At the r²SCAN level, amorphous Dy0.6Er0.4O1.5 on 4H-SiC (remark: a learned potential made the glass) shows a volumetric mass density of the gate dielectric of 8.421 g/cm³ and an ε$_∞$ of the gate dielectric of 3.808. At the r2SCAN with HSE06 band edges level, TiSi2 on diamond(001) (remark: this method failed its lab check) shows an electron barrier height of 3.71 eV and a hole barrier height of 1.58 eV. According to r2SCAN+rVV10, F-43m VFeSb(110) on F-43m LiAlGe(110) has a work of separation of 2.74 J/m^2, a minimum atom–atom distance between film and substrate of 2.38 Å and a dipole-induced potential shift at the interface of 0.43 eV. According to r2SCAN with HSE06 band edges, ScNiSi on top of diamond(110) (remark: this method failed its lab check) has an electron barrier height of 4.33 eV and a hole barrier height of 0.96 eV. According to r2SCAN+rVV10, AlB2-type yttrium disilicide (10$\bar{1}$1) on tetragonal boron phosphate (100) has a minimum atom–atom distance between film and substrate of 2.65 Å and a dipole-induced potential shift at the interface of 0.53 eV. At the r2SCAN+rVV10 with HSE06 band edges level, the C15 LuIr$_2$(100)/perovskite calcium stannate (100) contact (remark: this method failed a lab check: a barrier's change between two metals on one substrate) shows an electron barrier height of 0.57 eV and a hole barrier height of 3.64 eV. At the r2SCAN+rVV10 level, iridium(001) bonded to tantalum(V) nitride (011) shows an interface distance d$_{int}$ of 1.01 Å. At the r²SCAN level, VPt$_2$ on top of germanium(111) shows an interfacial energy γ of 0.57 J/m^2. At the r2SCAN+rVV10 level, P63/mmc La(0001) on Pm-3m LaAlO3(110) (remark: this method failed a lab check: work of separation) shows a work of separation of 1.86 J/m^2. According to r2SCAN+rVV10, osmium(0001) bonded to tungsten disilicide (101) has an interface distance d$_{int}$ of 1.83 Å. At the r2SCAN+rVV10 level, monoclinic niobium pentoxide (100) on orthorhombic cesium peroxide (011) shows a work of separation of 0.45 J/m^2, a minimum atom–atom distance between film and substrate of 3.10 Å and a dipole-induced potential shift at the interface of 3.04 eV. According to r²SCAN, crystalline Nb3Ru on amorphous Al2O3 (remark: a learned potential made the glass) has a vacuum work function of the electrode cleaved from the insulator of 4.399 eV and an unrelaxed work of adhesion of 2.659 J/m^2. According to r2SCAN+rVV10, tetragonal Hf$_3$Te$_2$(001) on hafnium oxide (010) (Pbca) (remark: this method failed a lab check: work of separation) has a work of separation of 0.50 J/m^2. According to r2SCAN+rVV10, orthorhombic disilicon dinitride oxide (110) on cubic strontium manganite (111) has a work of separation of 2.34 J/m^2, a minimum atom–atom distance between film and substrate of 1.61 Å and a dipole-induced potential shift at the interface of 2.50 eV. At the HSE06+SOC level, the Cd$_{0.75}$Mg$_{0.25}$S/Zn$_{0.3125}$Cd$_{0.6875}$Se$_{0.875}$Te$_{0.125}$ heterojunction, (110) orientation, at the in-plane lattice constant of InP shows a conduction band step from Cd$_{0.75}$Mg$_{0.25}$S to Zn$_{0.3125}$Cd$_{0.6875}$Se$_{0.875}$Te$_{0.125}$ of -0.101 eV, a valence band step from Zn$_{0.3125}$Cd$_{0.6875}$Se$_{0.875}$Te$_{0.125}$ to Cd$_{0.75}$Mg$_{0.25}$S of -1.016 eV, a calculated bandgap of Cd$_{0.75}$Mg$_{0.25}$S of 2.492 eV and a calculated bandgap of Zn$_{0.3125}$Cd$_{0.6875}$Se$_{0.875}$Te$_{0.125}$ of 1.375 eV. According to r²SCAN, the amorphous-SiO$_2$/mostly crystalline HfO$_2$ interface with an oxide layer of Ge and Nb in a 75:25 ratio (remark: a learned potential made the glass) has a threshold-voltage change (ΔV$_{TH}$) of -0.084 V, a Δt (thickness added to the stack) of 2.880 Å and an energy per cation relative to the crystalline oxide of 0.267 eV. According to HSE, C54-TiSi$_2$(111) contact on Si(001) with Bi_Si at the interface (1.12·10¹⁴ at./cm²) (remark: an idealized interface; the same calculation in r2SCAN failed its lab check) has an E(Si site, interior of Si) − E(main interface site) of 1.10 eV, an energy change on moving the impurity from the main interface site to a substitutional site in the third atomic layer of Si of 0.10 eV, an E$_{rel}$ (substitutional, Si atomic layer 2, main interface site = 0) of 0.13 eV, a site energy w.r.t. the main interface site (substitutional, 1st Si atomic layer) of 0.00 eV and an E$_{bulk}$ − E$_{interface}$ for a substitutional dopant on the Si site of C54-TiSi$_2$, with E$_{interface}$ taken at the main interface site of 1.74 eV. According to r²SCAN, N in place of O at the interface of Pt(110) on β-Ga2O3(100) (1.89×10¹⁴ per cm²) (remark: a nearly equal site gives another shift; an idealized interface; this method failed its lab check on Si and Ge) has an E$_{bulk}$ − E$_{interface}$ for a substitutional dopant on the O site of β-Ga$_2$O$_3$, with E$_{interface}$ taken at the main interface site of 1.64 eV, a relative energy of the substitutional impurity on the O site in the sixth atomic layer of β-Ga$_2$O$_3$, referenced to the main interface site of 1.73 eV, a relative energy of the substitutional impurity on the O site in the 5th atomic layer of β-Ga$_2$O$_3$ (main interface site = 0) of 1.48 eV and a relative energy of the impurity substituting for O in the first β-Ga$_2$O$_3$ atomic layer, referenced to the main interface site of 0.00 eV. At the a dielectric-dependent hybrid+SOC level, the β-Al$_{1.25}$In$_{0.25}$Ga$_{0.5}$O$_3$/β-Ga$_2$O$_3$ heterojunction, (010) orientation, at the in-plane lattice constant of β-Al$_{1.25}$In$_{0.25}$Ga$_{0.5}$O$_3$ (remark: this method failed a lab check: barrier for holes) shows a valence band step from β-Ga$_2$O$_3$ to β-Al$_{1.25}$In$_{0.25}$Ga$_{0.5}$O$_3$ of -0.133 eV. According to r²SCAN, dinickel boride on top of silicon(001) has an interfacial energy γ of 0.53 J/m^2. At the dielectric-dependent PBE0 level, LaO$_{1.09}$N$_{0.27}$ deposited on gallium nitride (remark: a learned potential made the glass) shows a calculated E$_g$ (insulator) of 3.207 eV. At the r2SCAN+rVV10 with HSE06 band edges level, silver(111) bonded to Ti-ended lead titanate (100) shows an electron barrier height of 0.86 eV. At the r2SCAN+rVV10 level, rhombohedral NaRhO$_2$(0001) on orthorhombic thallium fluoride (001) shows a work of separation of 1.02 J/m^2, a minimum atom–atom distance between film and substrate of 2.16 Å and a dipole-induced potential shift at the interface of -1.82 eV. According to r2SCAN+rVV10, skutterudite iridium triantimonide (110) on rhombohedral rubidium iodate (11$\bar{2}$0) has a minimum atom–atom distance between film and substrate of 2.25 Å.